Simulation summary

We ran PBEsol on As₄BaMg₂Sr₃ (space group Cm) and found that its ω_max(Γ) of the simulation cell is 274.8 cm^-1.
When Hf₂InTi (space group P4/mmm) is calculated with r2SCAN (remark: without LO-TO splitting), the highest phonon wavenumber at q = 0 (without LO–TO splitting) is 241 cm^-1.
We ran AM05 on NiAu3 (space group P4/mmm) (-3% biaxial strain in the (001) plane) and found that its mean density of states in a window of roughly ±0.2 eV centred on EF is 0.650 states/eV per atom and its average Fermi velocity is 4.862 10⁵ m/s.
We ran PET-OMat-S (machine-learned potential) on CoPd₈ (space group I4/mmm) and found that its minimum optical phonon frequency ω_min at the Γ point (imaginary modes negative) is 107.0 cm^-1.
We ran LDA+SOC on AuNi (space group P4/nmm) and found that its net spin moment is 0.2 Bohr magnetons per atom.
When LuAlNb2O8 (space group Cm) is calculated with r2SCAN, the static k value is 17.
When KLi₂S₄Sb (space group I4̄2m) is calculated with PBEsol, the static k value is 8.
When MgPt₂SrTi (space group I4̄m2) is calculated with r2SCAN, the mean density of states in a window of roughly ±0.2 eV centred on EF is 0.794 states/eV per atom, the polarization-averaged intraband plasma energy is 2.786 eV, the basal-plane Drude plasma energy ħω_p is 2.983 eV, the intraband plasma frequency ωp (E ∥ c) is 2.345 eV, the mean ρ0 × λ over crystal directions is 19.61 10⁻¹⁶ Ω m² and the (ρλ)_ab is 17.01 10⁻¹⁶ Ω m².
When Cl₄KTl (space group I4₁/a) is calculated with HSE06+BSE, the binding energy Eb of the lowest-energy direct exciton is 1.456 eV and the energy of the lowest optically active exciton is 2.228 eV.
We ran r2SCAN on CdNTi₂ (space group Cmcm) and found that its ΔHf is -1.1 eV atom⁻¹.
We ran vdW-DF2 on Al₂Ga₂N₃P (space group P3m1) ((0001) biaxial strain, ε = +1.6%) and found that its mean density of states in a window of roughly ±0.2 eV centred on EF is 0.050 states/eV per atom, its strain energy Es is 5.791 meV atom⁻¹ and its mean in-plane stress σ∥ (positive = tensile) is 4.158 GPa.
We ran r2SCAN on LiSc2O3H (space group Immm) and found that its hole effective mass (harmonic mean over directions) is 0.744 m_0, its Voigt–Reuss–Hill shear modulus is 111.0 GPa, its Young's modulus (Voigt–Reuss–Hill average) is 273.4 GPa, its polycrystalline Poisson's ratio ν (Hill average) is 0.232 and its longitudinal sound speed in the polycrystalline material is 8.929 km s⁻¹.